Calculated properties

Q: What does r²SCAN give for CuV2O6 [P-1]?
A: The net magnetic moment μ is 0.11 μB per atom.

Task: estimate the r2SCAN+U+rVV10 result for Cl6CoHf [C2/c].
Answer: net magnetic moment μ 0.00 μB per atom

Q: What does r2SCAN+U+rVV10 give for Bi2NiF8 [C2/m]?
A: The net magnetic moment μ is 0.00 μB per atom.

Task: estimate the r2SCAN+U result for MgV2O5 [Cmcm].
Answer: net magnetic moment μ 0.00 μB per atom

Task: estimate the r²SCAN result for Al4CoCu3 [P4/mmm].
Answer: net magnetic moment μ 0.00 μB per atom

Task: estimate the r²SCAN result for Ag2AsNi2O6 [C2/m].
Answer: net magnetic moment μ 0.27 μB per atom

Task: estimate the r2SCAN+rVV10 result for MoNbS4 [Cmm2].
Answer: net magnetic moment μ 0.00 μB per atom

Q: What does r²SCAN give for YbMn2Si2 [I4/mmm]?
A: The net magnetic moment μ is 0.00 μB per atom.